{"compound": "surface reaction O2(a) → 2 O(a) on rhodium (211) precovered with 1.7 MeCp per square nanometre", "system": "slab area 1.78 × 10⁻¹⁴ cm² per cell", "method": "rev-vdW-DF2", "remark": "this method missed its lab check on clean surfaces' barriers; the layer rearranges into a lower form than its reference; it may split as it lands; the layer has a lower arrangement that the search missed; counts from the reactant's rearranged layer; the top may be too high, as its layer is in a higher form than the reactant's", "activation barrier relative to the adsorbed reactant [eV]": 0.19}
{"compound": "CH3OH* → CH3O* + H* on Ru(10-15) precovered with 5.9 C2H5/nm²", "system": "slab area 1.35 × 10⁻¹⁴ cm² per cell", "method": "rev-vdW-DF2", "remark": "this method missed its lab check on clean surfaces' barriers; the layer has a lower arrangement that the search missed; the search may have missed a lower arrangement of the layer", "activation barrier relative to the adsorbed reactant [eV]": 0.65, "change in apparent activation energy relative to the clean surface, both measured from the gas phase [eV]": 0.74}
{"compound": "CH3CH2OH* → CH3CH2O* + H* on Mo(110) precovered with 1.8 CH2CHCHCH2/nm²", "system": "slab area 1.12 × 10⁻¹⁴ cm² per cell", "method": "rev-vdW-DF2", "remark": "this method missed its lab check on clean surfaces' barriers; the layer has a lower arrangement that the search missed", "activation barrier relative to the adsorbed reactant [eV]": 0.25, "reverse activation barrier from the separately adsorbed products [eV]": 1.98, "change in apparent activation energy relative to the clean surface, both measured from the gas phase [eV]": 0.12}
{"compound": "the reaction Ir(acac)3* → Ir(CH3C(O)CC(CH3)O)(acac)2* + H* on Ir(111) precovered with 3.7 NH per nm²", "system": "1.61 nm² cell, acac: acetylacetonate", "method": "optB88-vdW//rev-vdW-DF2", "remark": "the same calculation in rev-vdW-DF2 missed its lab check on clean surfaces' barriers; the layer has a lower arrangement that the search missed; the layer rearranges into a higher form than its reference, and a lower one may exist; the search may have missed a lower arrangement of the layer", "activation barrier relative to the adsorbed reactant [eV]": 0.73}
{"compound": "reaction AlCpI2* → AlI2* + (Cp)* on Al-terminated Ni2Al3(10-11)", "method": "r2SCAN+rVV10//rev-vdW-DF2", "remark": "the same calculation in rev-vdW-DF2 missed its lab check; an adsorbate's ring lies on the surface, and has nearly left its metal", "activation barrier relative to the adsorbed reactant [eV]": 0.45}